Calculated properties

amorphous oxide of Ga and Zn in the atomic ratio 1:5, Zn atom (bonded to 4 O at 1.90 to 2.01 Å), defect-free, quenched sample 4 | HSE06 on r²SCAN geometries (remark: such values missed their lab check; a learned potential made the glass; the sign means little, as η is near 1) | ⁶⁷Zn quadrupolar coupling constant C_Q -12.0 MHz
the reaction Ru(EtCp)2* → Ru(EtCp)* + (EtCp)* on Al-terminated RuAl(100) precovered with 1.9 CH3CH(CH2)CH3 per nm², 1.61 nm² cell | r²SCAN+rVV10//rev-vdW-DF2 (remark: the same calculation in rev-vdW-DF2 missed its lab check on clean surfaces' barriers; the path may rise further; only an estimate, as no saddle converged) | forward barrier Ea,fwd, referenced to the adsorbed reactant 2.84 eV | ETS relative to the gas-phase reactant 1.67 eV
gaseous ZnMe(OCH2CF3), name: methyl(2,2,2-trifluoroethoxo)zinc | binary-encounter-Bethe (BEB) theory on G0W0 levels//ωB97X-D3(BJ) (remark: this method missed its lab check) | σ_max (total electron-impact ionization) 15.0 Å²
amorphous SiO2 carrying 2.1 O-bound trimethylsilyl groups and 2.1 OH on each square nanometer, etch step (*O)3Si(OH) + HF(g) + HF(g) → (*O)3SiF + HF(g) + H2O(g) (HF replacing OH, with a second HF as the proton's relay), at the Si that starts bonded to O at 1.60, O at 1.61, O at 1.62 and O at 1.65 Å, whose 1.62 Å bond breaks, 1.45 nm² cell | r²SCAN+rVV10 (remark: one patch of a glass that a learned potential made; one site of one small amorphous model) | ΔZPE‡ (relative to the adsorbed state) 0.02 eV | zero-point correction to the barrier measured from the separated reactants 0.19 eV | zero-point energy correction to the co-adsorption energy of the two reactant molecules 0.17 eV | zero-point energy correction to the reaction energy from separated reactants to separated products 0.01 eV